orthorhombic CsLi2Sb in Pmmn | r²SCAN+rVV10 shifted to the HSE06 gap | calculated energy difference ΔE (absorption onset minus band gap): 0.58 eV | threshold energy for direct absorption of 10 per micrometer: 2.44 eV | coefficient of direct absorption for 589 nm light: 1.9 per μm | ideal solar conversion efficiency of a 0.5 micron thick PV cell without phonon-assisted absorption: 17.4 %
cubic Na2SiH6 in Fm-3m | HSE06 | calculated bandgap energy: 2.53 eV
tetragonal TaZn2Ga in P4/mmm | r2SCAN | plasma energy: 5.36 eV | root mean square (RMS) electron velocity on the Fermi surface: 9.27 ×10⁵ m/s | ρ_0 × λ: 16.8 ×10⁻¹⁶ Ω m² | minimum plasma energy ħω_p: 5.18 eV | maximum plasma frequency: 5.44 eV | resistivity scaling figure of merit ρλ for the best axis: 16.5 ×10⁻¹⁶ Ω m²
monoclinic Tl2MnU2Se6 in C2/m | r²SCAN+rVV10 | average Bader charge of Tl: 0.59 e | average Bader charge of Mn: 1.20 e | average Bader charge of U: 1.93 e | average Bader charge of Se: -1.04 e
Co3Si in Cmcm | r2SCAN | net spin moment: 0.85 μB per atom
hexagonal La2O3 in P-3m1 | r2SCAN | Bader volume averaged over La sites: 18.8 Å3 | Bader volume averaged over O sites: 14.8 Å3
Ag5Au3S4 in P1 | r2SCAN | Ag 4d orbital occupancy per atom: 9.8 | DOS-weighted average of E − E_VBM over occupied Ag 4d states: -3.51 eV | Au 5d orbital occupancy per atom: 9.5 | DOS-weighted average of E − E_VBM over occupied Au 5d states: -3.49 eV | S 3p orbital occupancy per atom: 4.8 | DOS-weighted average of E − E_VBM over occupied S 3p states: -3.29 eV
Mg2TaPd8 in C2/m | r2SCAN | ΔE_f: -0.49 eV/atom